Computed values

Q: What does r2SCAN+D3(BJ) give for ordered WS₁.₂₅Se₀.₇₅ (Pm)?
A: The shortest center-to-vertex distance in the Se coordination polyhedron is 2.521 Å and the maximum first-shell Se–neighbour separation r_max is 2.531 Å.

Task: estimate the PBEsol result for Ba2TiNbO6 (Fm-3m) (at 8 GPa).
Answer: volume per atom 12.6 Å3/atom

Q: What does LDA give for ZnCuO₂ (P4mm) (remark: doubtful: it includes the strain energy of another functional's geometry)?
A: The heat of formation is -0.90 eV per atom.

Task: estimate the r2SCAN result for Cd₃STe₂ (I4̄m2) (+1% (100) biaxial strain).
Answer: E_strained − E_unstrained 1.185 meV/atom and average in-plane stress (tensile positive) 0.720 GPa

Task: estimate the MACE-MPA-0 (machine-learned potential) result for ordered Ga₀.₅Al₀.₅N (P3m1) (-1.5% axial strain in the [11̄00] direction).
Answer: E_strained − E_unstrained 2.176 meV/atom and σ (uniaxial, tension positive) -4.144 GPa

Task: estimate the WC result for InAlO₃ (Imma).
Answer: electron effective mass 0.28 m0

Task: estimate the PBEsol result for PbSnS₂ (R3̄m).
Answer: volume per atom 24.7 Å3/atom

Task: estimate the PBEsol result for ScGaAl₂N₄ (Pm) (+3% (010) biaxial strain).
Answer: cell length a 5.293 Å, b 3.159 Å, lattice parameter c 5.767 Å, density ρ 3.870 g/cm^3, mean nearest-neighbour (NN) spacing 1.945 Å and shortest center-to-vertex distance in the Al coordination polyhedron 1.912 Å

Q: What does MACE-MPA-0+D3(BJ) (machine-learned potential) give for GdGa3O6 (Cm)?
A: The wavenumber of the lowest-lying optical phonon at the Brillouin zone centre (negative if imaginary) is 52.25 cm⁻¹.

Task: estimate the revPBE result for Co₃PtGeSi₃ (Pm) (cell parameters taken from Co₃NiGeSi₃).
Answer: electronic density of states near the Fermi level (within about 0.2 eV) 0.424 states/eV per atom

Task: estimate the PBE result for ordered Ga₀.₄Al₀.₆As (R3m) (cell parameters taken from In₂Al₃As₅) (remark: doubtful: the gap is so narrow that the bands may be inverted).
Answer: electron effective mass 0.02 m0

Task: estimate the MACE-MPA-0 (machine-learned potential) result for ordered AlAs₀.₇₅P₀.₂₅ (P4̄3m).
Answer: Hill shear modulus 38.31 GPa, E_VRH 100.4 GPa, c11 121.5 GPa, c12 72.08 GPa and c44 51.39 GPa